r²SCAN run on SnGe3SSe3 [Pm] finished: largest normal-mode wavenumber at the simulation cell's Brillouin-zone center = 224.3 cm-1